Computed values

Crystal; Symmetry; System; Functional; Remark; Result
GaN; -; Cd–B complex (CdGa–BGa), charge 0, spin 1/2, about C1 symmetry, nucleus: Ga with 4 N at 1.93 to 2.03 Å, 2.03 Å from the atom with the most spin; r2SCAN on HSE06 geometries; "the isotropic part lacks core polarization; in a test radical the isotropic part was over 25% off the all-electron value"; "isotropic hf interaction constant a of ⁶⁹Ga -85.1 MHz; dipolar hyperfine coupling T(⁶⁹Ga) (A∥ = A_iso + 2T) 1.64 MHz"
the reaction H2O* → OH* + H* on Mo(110) precovered with 2.3 (EtCp) per nm²; -; 1.75 nm² cell; optB88-vdW//rev-vdW-DF2; "the same calculation in rev-vdW-DF2 missed its lab check on clean surfaces' barriers; any barrier to entering the layer is left out"; ETS − E(gas-phase reactant) -0.06 eV
intermediate in the aqueous oxidation of the Si-H bond of Si(OH)3-H by H2O2 with HCl; -; "3 further explicit waters, etchant at 1 mol/L, its parts already together, multistep oxidation; at this point: adduct"; ωB97M-V/SMD//B3LYP-D4; -; "WBI of the Si–H bond to the leaving group 0.81; IAO-derived charge of the silicon center 1.64 e; IAO partial charge of the leaving hydrogen atom -0.23 e"
polar o-phase (Pca21) Hf0.5Zr0.5O2 (001) film with 6 layers of metal ions and vacuum on both sides; -; polarization parallel to c, Hf and Zr on alternate planes, 1×2 cell, 2 × (OH⁻ added at the polarization's positive face, H⁺ added at its negative face), 2 Sm substituting Hf and 1 O vacancy per 53 Å² cell, dopants in the middle layers of the film; PBEsol on r2SCAN+rVV10 geometries; "not checked against measurements; the doped film is only metastable; includes a rearrangement of a face; sensitive to the arrangement of H; its sign can depend on which middle layer the dopants took"; doping-induced change in the vacuum level difference (positive polar surface minus negative polar surface) -1.08 eV
S substituting for one Si atom at a depth of 5.1 Å in Si/Ti-terminated Ti5Si3(0001); -; -; BEEF-vdW on rescaled rev-vdW-DF2 geometries; "the same calculation in rev-vdW-DF2 missed its lab check on pure metals; not fully relaxed"; S_Si defect formation energy with chemical potentials from gas-phase H2S minus H2 for S and the elemental solid for Si -0.50 eV
an O vacancy with added 2 H near the interface of amorphous Hf0.5Zr0.5O2 on amorphous SiO2; -; 1.2 Å into the amorphous Hf0.5Zr0.5O2 from interface 1; HISS; "one site in one model; not checked against measurements"; total detachment energy of 2 H to free atoms, Fermi level at the conduction band edge of amorphous Hf0.5Zr0.5O2 1.79 eV
Au_4/SiO2(101) (α-cristobalite, 2.4 OSiMe3 nm⁻², 2.4 OH nm⁻²); -; putative global minimum, unreacted with the surface; HSE06+D3(BJ)//r2SCAN+rVV10; "the same calculation in r2SCAN+rVV10 missed its lab check; may include a change of the surface itself; an atom lies within the surface; the flat form isn't level"; "Eb/n relative to isolated adatoms (positive = attractive) 1.44 eV; average energy per atom needed to remove all atoms of the cluster from the surface to vacuum as free atoms 1.96 eV; fragmentation energy into adsorbed clusters of 2 and 2 atoms 0.51 eV"
loss of one H atom from adsorbed CH3NH to the Al/Ru-terminated RuAl(110) surface, leaving CH3N* and H*; -; -; RPBE//rev-vdW-DF2; not checked against measurements; energy of reaction with all species adsorbed separately -0.57 eV
amorphous ternary oxide containing gallium and zinc in a mole ratio of 1 to 5; -; "Ga atom (bonded to 4 O; 2.98 Å from the defect) (the lower in shift of 2 such) at interstitial H (charge -1; as H on metal; nearest metals Zn at 1.6 Å, Zn at 1.7 Å, Zn at 2.7 Å, Zn at 2.9 Å and Zn at 3.0 Å)"; r²SCAN; "not checked against measurements; a learned potential made the glass; usually not the lowest form at this charge; includes a lasting rearrangement of the glass; without the cell's charged background, about 0.2 eV higher per unit of positive charge; with the core hole its sign may differ"; "initial-state gallium 1s core-electron binding energy minus its mean value in the film without defects 0.07 eV; Ga 1s binding energy shift in the initial-state approximation, relative to the same atom without the defect 0.01 eV"
GaP; -; Si–O complex (SiGa–OP), charge -1, spin 1/2, about C1 symmetry, nucleus: Ga with 4 P at 2.37 to 2.39 Å, 7.09 Å from the atom with the most spin; PBEsol on HSE06 geometries; "this charge is never the stable one; the isotropic part lacks core polarization"; "isotropic hf interaction constant a of ⁶⁹Ga 166 MHz; dipolar hyperfine coupling T(⁶⁹Ga) (A∥ = A_iso + 2T) 5.67 MHz"
α-Al2O3; #167; Al-site Hg (HgAl), charge +2, spin 1/2, about C1 symmetry, nucleus: Hg with 6 O at 2.00 to 2.18 Å, part of the defect, 2.18 Å from the atom with the most spin; PBEsol on HSE06 geometries; -; N↑ − N↓ in the atom's Voronoi cell 0.178 electrons
bare Co(0001); -; band of the symmetric Hf-Cl stretch of Cl bonded to Hf (one mode per cell) at the reacting site after the step HfCl4 → HfCl3* + Cl*, 0.8 nm² cell; r2SCAN+rVV10; the product may have lower forms; "average length of the stretching bonds 2.359 Å; Cartesian spring constant between the bonded atoms along the internuclear axis 11.7 eV/Å²"
zinc-blende SiC; -; Si-site Be (BeSi), spin state with total moment 1 μB for defect charge -1 and 0 μB for defect charge -2; HSE06; -; "mass-weighted structural difference ΔQ = (Σ mi ΔR_i²)^½ between charge states -1 and -2 1.15 amu^½ Å; maximum atomic displacement between charge states -1 and -2 0.25 Å"
layered hexagonal AlN co-doped with 8.33 cat% Ca and 8.33 cat% Hf, held flat; -; wz (0001) in-plane lattice, ε∥ = 0%, 1 SQS, Al40Ca4Hf4N48; LDA; not checked against measurements; relative energy with respect to the wurtzite film 325.5 meV per formula unit
all-amorphous Al2O3-on-In3GaZn2O8 stack; -; "Ga atom (bonded to 5 O at 1.84 to 2.11 Å; 3.0 Å from the defect's centre; at the interface) at an O vacancy with added N (charge +3; spin moment 2 μB; 1.1 Å into the amorphous In3GaZn2O8 from the interface) in a stack"; PBEsol ΔSCF on HSE06 geometries; "atoms' shifts narrowly missed their lab check; one small model of the interface; includes a wider rearrangement of the stack; atoms move off their sites"; "Ga 2p ΔBE (initial-state part, ref. mean BE inside a-In3GaZn2O8 without the defect) 0.90 eV; screening contribution to the Ga 2p binding-energy shift with respect to the average inside the a-In3GaZn2O8 without the defect 0.14 eV"
pristine wurtzite ZnO(10-10); -; "surface O atom (bonded to H and 3 Zn; level with the adsorbate-free surface's top heavy atom) beside the adsorbed product of the step MeOH → OMe* + H* (MeOH dissociates at a bond to H), adsorption density 0.75 nm⁻²"; r2SCAN ΔSCF on r2SCAN+rVV10 geometries; the product may have lower forms; "binding energy Eb of the oxygen 1s level with respect to the vacuum level of the surface without adsorbates (calibrated to one measured line) 537.53 eV; O 1s core-level shift with respect to the substrate line 2.06 eV; initial-state O 1s chemical shift referenced to the substrate signal 0.96 eV; final-state term of ΔEB(O 1s) relative to the substrate peak 1.10 eV"
the gas-phase dissociative ionization e⁻ + MoCl2(PMe3) → MoCl2 + PMe3⁺ + 2 e⁻; -; -; CCSD(T)//ωB97X-D3(BJ); not checked against measurements; reaction threshold energy from thermochemistry at 0 K 9.65 eV
amorphous SiO_x (x = 1.75) in a supercell of composition Si40O70; -; reaction Si-Si + HCl → Si-Cl + H-Si of one molecule with one Si-Si bond, for cleavage of one 2.35 Å bond chosen for its low TS energy, with attack on Si bound to 3 O and 1 Si, the leaving-group Si joined to 3 O and 1 Si at 105°, 112° and 116° to the cleaved bond; rev-vdW-DF2 on r2SCAN+rVV10 geometries; "barely checked against measurements; the glass is a bond-switching model; other bonds change too; probably about 0.2 eV too low, to judge by coupled cluster on molecules"; "saddle-point energy (isolated molecule + pristine glass taken as zero) 1.07 eV; Ea (from the molecule's lowest state next to the bond) 1.50 eV"
MgO; -; Mg-site Re (ReMg), charge state +2, 3 unpaired electrons; PBEsol (partly with r2SCAN force constants) + T-matrix; "not checked against measurements; the defect's scattering is probably a little low; a charged defect's resonance can depend on the cell's size; leaves out scattering by the defect's spin or reorientation"; frequency of the lowest phonon-scattering resonance, sharp or broad, determined from scattering phase shifts 4.1 THz
the aqueous cleavage of the Ga-N bond of Ga(OH)F(H2O)-NHGa(OH)2(H2O) (a cluster model of GaN) by H2O2 (keeping its O-O bond); -; 3 further explicit waters, etchant at 1 mol/L, a path on which the metal first binds the new group; PBE0-D3(BJ)/SMD//B3LYP-D4; "this method missed its lab check; the change with temperature is unreliable; the metal has fewer neighbors than in many solids, so may react far more easily than its film; the metal may hold too few waters; ωB97M-V's barriers on metals are below measured ones; forms with a further bridge, which can be much lower, were left out"; log10(k_Eyring/s⁻¹) per bond at 80 °C with 1 mol/L etchant 0.5
the gas-phase abstraction Co(tmeda)Cl2 + OH → Co(CH3N(CH2)CH2CH2N(CH3)CH3)Cl2 + H2O; -; tmeda: tetramethylethylenediamine; transition-state theory with Eckart tunneling on PBE0-D3(BJ)//ωB97X-D3(BJ); "not checked against measurements; spin-contaminated; a far lower saddle may exist; overstated, as the saddle lies below the reactants"; "log10(k∞/cm³ molecule⁻¹ s⁻¹) at 100 °C -9.3; log10(k∞/cm³ molecule⁻¹ s⁻¹) at 200 °C -9.3; log10(k∞/cm³ molecule⁻¹ s⁻¹) at 300 °C -9.5; log10(k∞/cm³ molecule⁻¹ s⁻¹) at 400 °C -9.9"
TaC; #225; He bound to the Ta vacancy, He at a site neighboring 6 C; r²SCAN; rough, from a coarse k-mesh; defect relaxation volume -1.1 Å^3
(11-20) face of alpha-AlF3; -; ligand transfer F* + BCl3 → Cl* + BFCl2, which hands Cl to a top Al atom (originally bonded to 5 F), 1.39 nm² surface cell; r2SCAN+rVV10; -; "q_Bader(Al, reacting atom) at the TS 2.62 e; q_Bader(F, reacting atom) at the TS -0.88 e; q_Bader(B, reacting atom) at the TS 2.23 e; q_Bader(Cl, reacting atom) at the TS -0.72 e"
fluorine-terminated bixbyite-type In2O3(111) with a F surface density of 3.4 nm⁻²; -; reaction In* + 3 F* + 2 Si(CH3)3(OCH3)(g) → In vacancy + InF(OCH3)2(g) + 2 SiF(CH3)3(g) at a top In atom (originally bonded to 3 O and 3 F), 1.78 nm² surface cell; r2SCAN+rVV10; this method missed its lab check on which materials etch; overall reaction energy per removed atom 6.17 eV
one H sitting in an O vacancy of amorphous In-W oxide having In:W = 5:1; -; site average; r²SCAN; "a learned potential made the glass; not checked against measurements; in r2SCAN it would probably ionise first at some sites"; "lowest saddle-point energy relative to the metal-bound H state for a single hop to a hydroxyl, q = +1 1.13 eV; lowest barrier for a single H hop between metal atoms, charge state +1 1.22 eV"
monoclinic ZrO2; #14; Zr-site Ag (AgZr), spin state with total moment 1 μB for defect charge -2 and 0 μB for defect charge -3; DD-r2SCAN; such barriers missed their lab check, and real ones can be far lower; "height of the crossing point above the initial-state minimum in the configuration coordinate diagram, electron capture at q = -2 0.63 eV; nonradiative electron capture barrier in the Marcus approximation, charge state -2 before capture 0.55 eV"
In-P bond breaking by acid hydrolysis (H3O⁺, aqueous) in the In(OH)2(H2O)-PH2 cluster model of InP; -; no additional explicit H2O molecules, 1 mol/L etchant, hydrolytic route; ωB97M-V/SMD//B3LYP-D4; "this method missed its lab check; includes the metal's uptake of water; the metal may hold too few waters; with so few waters the separated reactants lie too high, so the etchant seems too reactive"; "Gibbs free energy of association of the separated reactants into the reactant complex at 25 °C -95.3 kJ/mol; TS1 free energy relative to the separate reactants at 25 °C (2 H transfers) 21.7 kJ/mol; free energy of the intermediate with respect to the isolated reactants at 25 °C (bond unbroken, no new group on the metal center except water) -52.7 kJ/mol; relative Gibbs energy of the post-reaction complex (25 °C, separated reactants as zero) -24.2 kJ/mol"
Ge(111) with one Br bonded to every outermost Ge atom; -; "etch step (*Ge)2GeBr2 + H2O(g) → (*Ge)GeBr2(OH) + *GeH (H2O breaking the Ge-Ge back bond; once the site has reacted with 1 Br2), 1.25 nm² surface cell"; RPBE//r2SCAN+rVV10; "r2SCAN+rVV10 missed its lab check on barriers; a barrierless path may exist; a higher saddle may lie on the way; an adsorbed atom starts beneath the surface; includes the strain of a crowded layer; other bonds change too; the saddle covers only a later part of the step"; "activation energy from the initial state 1.13 eV; ΔETS (relative to the separated reactants) -1.99 eV"
amorphous ternary oxide containing gallium and zinc in a mole ratio of 2 to 1; -; O atom (bonded to 2 Ga and 1 Zn at 1.85 to 1.90 Å) (the lower in coupling of 2 such), sample 3, generated by quenching, no defect introduced; HSE06 on r2SCAN geometries; "such values missed their lab check; a learned potential made the glass"; C_Q (e²qQ/h) of ¹⁷O 3.73 MHz
HfZrO4; Pc; Al on Zr's site next to W on Hf's site, polar orthorhombic phase, Hf and Zr in alternate (001) planes, charge -2, spin 3/2, about C1 symmetry, nucleus: Hf with 7 O at 2.05 to 2.23 Å, 3.44 Å from the atom with the most spin; PBEsol on HSE06 geometries; "hardly checked against measurements for such a metal; the isotropic part lacks core polarization"; "isotropic hyperfine coupling constant of ¹⁷⁷Hf 7.28 MHz; dipolar ¹⁷⁷Hf hyperfine coupling constant T (A∥ = a_iso + 2T) 0.25 MHz"
clean Ta(110) single-crystal surface; -; ordered monolayer of the carboxylic acid C3H6O2 (R-COOH → RCOO* + ½ H2, R = ethyl), areal density 4.35 nm⁻², 1-molecule supercell; BEEF-vdW on rev-vdW-DF2 geometries; not checked against measurements; bare-surface work function Φ0 5.01 eV
SiFCH3(ads) on the mixed Mo–Si termination of tetragonal MoSi2(110); -; -; rev-vdW-DF2; -; "closest Si(ads)–Mo(surf) contact 2.40 Å; C-H bond length of the adsorbed species 1.10 Å; C-Si bond length of the adsorbed species 1.88 Å; Si-F bond length of the adsorbed species 1.64 Å"